Calculated properties

hydroxylated α-cristobalite SiO2(101) (single silanols, 4.9 OH/nm²), band of the bend of OH bonded to Si (mixed with the Si-O stretch of OH bonded to Si; one mode per cell) at the reacting site before the step O-Hf(OMe)3* → O-HfH(OMe)2* + H2C=O (earlier: Hf(OMe)4 monomer binds at O-H and loses OMe as MeOH), 1.6 nm² cell / r2SCAN+rVV10 (remark: such values missed their lab check in r2SCAN+rVV10) / harmonic wavenumber: 900 cm-1
clean (2 × 1) Si(001) surface, gain peak (mostly the Ge-H stretch of GeH3 bonded to Si; the lower in wavenumber of 2 such) in the infrared difference spectrum (after less before, reacting groups only, field normal to the surface, 20 cm-1 line width) of the step GeH4(g) → GeH3* + H* (at the two atoms of one dimer (bare Si and bare Sn)), 2.4 nm² cell / r2SCAN+rVV10 (remark: the product may have lower forms) / harmonic wavenumber: 2100 cm-1
4H-SiC(0001):H (1 H per top Si), band of the symmetric Hf-N stretch of N bonded to two C and Hf (mixed with the rock of CH3 bonded to N; symmetric N-C stretch of CH3 bonded to N; one mode per cell) at the reacting site after the step Si-H* + Hf(NMe2)4 → Si-Hf(NMe2)3* + HNMe2, 1.0 nm² cell / PBEsol (remark: the product may have lower forms) / harmonic wavenumber: 529 cm-1
wurtzite AlN, carbon at the aluminum position, charge +2, Cs symmetry, local vibrational mode: the highest of 3 / HSE06 at r2SCAN's lattice / harmonic wavenumber: 1134 cm-1
amorphous Si3N4 with surface NH2 (4.3 nm⁻²) and NH (4.3 nm⁻²), band of the symmetric C-H stretch of CH3 bonded to N (the higher in wavenumber of 2 such; one mode per cell) at the reacting site after the step N-H* + Hf(NMe2)4 → N-Hf(NMe2)3* + HNMe2, 1.2 nm² cell / r2SCAN+rVV10 (remark: such values missed their lab check in r2SCAN+rVV10; one small patch, and a learned potential made the glass; the product may have lower forms) / harmonic wavenumber: 2968 cm-1 / anharmonic wavenumber (Morse estimate): 2834 cm-1 / harmonic wavenumber with D in place of H: 2136 cm-1
Ru(0001), with a quarter layer of O in hcp hollows (2×2), band of the antisymmetric W-F stretch of F bonded to Ru and W (one mode per cell) at the reacting site after the step WF6 → WF5* + F*, 1.0 nm² cell / rev-vdW-DF2 (remark: such values missed their lab check in r2SCAN+rVV10; the product may have lower forms) / harmonic wavenumber: 457 cm-1
HfZrO4 (space group Pc), Mg on Hf's site next to Si on Hf's site, polar orthorhombic phase, Hf and Zr in alternate (001) planes, charge -2, C1 symmetry, local vibrational mode: the highest of 3, mainly a stretch of O-Si / HSE06 at r2SCAN's lattice (remark: its lab check passed, but had no case like this) / harmonic wavenumber: 1006 cm-1
zinc blende GaAs (space group F-43m, #216), gallium–oxygen defect pair (Ga_As–O_As), charge -1, Cs symmetry, local vibrational mode: the 2nd highest of 2 found about its light atoms / PBEsol at r2SCAN's lattice / harmonic wavenumber (64-site cell, one k-point): 376 cm-1
pristine Mo(110), band of the symmetric stretch of H bonded to Mo and Si (mixed with the antisymmetric stretch of H bonded to Mo and Si; one mode per cell) at the reacting site before the step SiH2* → SiH* + H* (earlier: SiH4 dissociates at its bond to H, then the fragment gives H to the face), 1.1 nm² cell / PBEsol (remark: such values missed their lab check in r2SCAN+rVV10) / harmonic wavenumber: 1560 cm-1
α-Al2O3(0001) (hydroxylated, bridging OH: 15.3 nm⁻²), loss peak (mostly the O-H stretch of weakly hydrogen-bonded OH bonded to two Al) in the infrared difference spectrum (after less before, reacting groups only, field normal to the surface, 20 cm-1 line width) of the step O-H* + (O)2MoF4* → (O)3MoF3* + HF (earlier: MoF6 binds at O-H and loses F as HF, then the grafted group loses F as HF to another O-H), 1.4 nm² cell / r2SCAN+rVV10 (remark: such values missed their lab check in r2SCAN+rVV10; the product may have lower forms) / harmonic wavenumber: 3806 cm-1
hydroxylated monoclinic HfO2(-111), with 2.3 terminal OH and 2.3 bridging OH per nm², band of the antisymmetric Hf-O stretch of O bonded to three Hf and Mo (mixed with the Hf-O stretch of O bonded to Hf and Mo; Mo-O stretch of O bonded to three Hf and Mo; one mode per cell) at the reacting site after the step O-H* + MoO2Cl2 → O-MoO2Cl* + HCl, 1.3 nm² cell / r2SCAN+rVV10 (remark: such values missed their lab check in r2SCAN+rVV10; the product may have lower forms; less sure, as it couples to atoms that were held) / harmonic wavenumber: 541 cm-1 / harmonic wavenumber with D in place of H: 541 cm-1
Ir(111), with a quarter layer of O in fcc hollows (2×2), band of the skeletal bend at C bonded to three C and Ru (mixed with the skeletal bend at CH bonded to two C and Ru; the 3rd highest in wavenumber of 4 such; 2 modes per cell) at the reacting site after the step Ru(EtCp)2 → C14H17Ru* + H* (Ru(EtCp)2 dissociates at a C-H bond of an ethyl's CH3), 1.0 nm² cell / r2SCAN+rVV10 (remark: such values missed their lab check in r2SCAN+rVV10; the product may have lower forms) / harmonic wavenumber (intensity-weighted mean): 598 cm-1 / harmonic wavenumber with D in place of H: 535 cm-1